Simulation summary

Crystal  Space group  System  Method  Remark  Lowest principal value of the saddle's elastic dipole less the ground state's orientation average (positive if it expands the crystal) [eV]  Middle principal value of the saddle's elastic dipole less the ground state's orientation average (positive if it expands the crystal) [eV]  Highest principal value of the saddle's elastic dipole less the ground state's orientation average (positive if it expands the crystal) [eV]
cubic boron arsenide  F-43m  Cl interstitial migration, path: the lowest for long-range travel, charge -1  hybrid DFT (HSE06)  not checked against measurements  -12.9  4.1  5.2
cubic calcium fluoride  -  N interstitial migration, path: the lowest for long-range travel, charge -1  hybrid DFT (HSE06)  a rival form or path lies close; the supercell may bias an open shell's anisotropy; not checked against measurements  1.2  4.2  4.6
hafnon (hafnium silicate)  -  S interstitial migration, path: the lowest for long-range travel along one line, charge +2  DFT (r2SCAN)  not checked against measurements  -9.5  6.5  10.4
c-boron nitride  -  Br interstitial migration, path: the lowest for long-range travel, charge -1  DFT (PBEsol)  a rival form or path lies close; not checked against measurements  -13.1  -7.0  10.3